compound; case; theory; remark; out-of-plane E-field in the film (negative if depolarizing) [MV/cm]
a shorted capacitor of wurtzite Al0.67Sc0.33N (0001) between Mo(110) electrodes; 8 cation planes thick, ordered alloy with zigzag chains of the rarer cation, bcc Mo strained to fit the film, abrupt single-domain model, with Al in place of all the outermost cations at its top interface, polarized away from the top interface; r2SCAN+rVV10; not checked against measurements; 2.7
TiC(001)/P4mm-BaTiO3(001)/TiC(001) capacitor under short-circuit boundary conditions; 17 cation planes thick, TiO2-terminated, rock-salt TiC strained to fit the film, abrupt single-domain model; PBEsol in Quantum ESPRESSO on r2SCAN+rVV10 geometries; "not checked against measurements; the electrode is strained by up to 8.2%; carriers spilled into the film in r2SCAN+rVV10, so barriers and fields reflect a pinned band edge, not the interface"; -2.4